1. SrCuInTe3 (space group P21/m): r2SCAN+rVV10 average Bader volume per Sr atom 20.5 Å3, average Bader volume per Cu atom 15.0 Å3, average Bader volume per In atom 19.2 Å3, average Bader volume per Te atom 41.1 Å3
2. In2Pt2La7 (space group No. 44): r2SCAN meta-GGA La 5d projected DOS at the Fermi level (states/eV per La atom) 1.04, La 4f projected DOS at the Fermi level (states/eV per La atom) 0.11, Pt 5d projected DOS at the Fermi level (states/eV per Pt atom) 0.13, In 5s projected DOS at the Fermi level (states/eV per In atom) 0.045, In 5p projected DOS at the Fermi level (states/eV per In atom) 0.67
3. Cs2UI6 (space group Fm-3m): r2SCAN+U absolute value of the nuclear quadrupole coupling constant of iodine 175 MHz, highest zero-field quadrupole resonance frequency of the I nuclei 52.4 MHz
4. Sc2RuAl3 (space group R-3m): r2SCAN meta-GGA interband imaginary permittivity ε″ at 3 eV 11, interband imaginary permittivity ε″ at 5 eV 7.9
5. In13Ir4Ba2 (space group No. 36): r2SCAN meta-GGA C44 32.4 GPa, C55 43.1 GPa, C66 42.8 GPa
6. NiGeO3 (space group No. 148): GW (G0W0 from r2SCAN) calculated electronic band gap 4.26 eV
7. PuCuRbTe3 (space group No. 63): r2SCAN+rVV10 total magnetic moment per atom 0.00 μ_B/atom
8. GaCuCa (space group No. 62): r2SCAN meta-GGA average Bader volume per Ca atom 14.0 Å3, average Bader volume per Cu atom 20.9 Å3, average Bader volume per Ga atom 23.1 Å3
9. PrRb2Cl5 (space group No. 62): r2SCAN+rVV10 density of states effective mass for electrons 5.8 m0, effective density of states for electrons at T = 300 K 3.5e+20 per cm³, energy separation to the next conduction band 0.00 eV, effective mass (holes) 11 m0, valence-band density-of-states effective mass 13 m0, valence band effective density of states Nv at 300 K 1.1e+21 per cm³
10. alpha-triphosphorus pentanitride (space group No. 15): r2SCAN meta-GGA average Bader charge of P 3.69 e, average Bader charge of N -2.21 e
11. Fe3TiSi2 (space group No. 164): r2SCAN meta-GGA density of states effective mass for electrons 11 m0, effective density of states for electrons at T = 300 K 8.9e+20 per cm³, energy separation to the next conduction band 0.00 eV, effective mass (holes) 0.34 m0, valence-band density-of-states effective mass 0.30 m0, valence band effective density of states Nv at 300 K 4.1e+18 per cm³
12. In2BiSe4 (space group No. 74): r2SCAN+rVV10 real part of the dielectric constant at a wavelength of 633 nm 11, optical dielectric constant (imaginary part, 633 nm) 3.5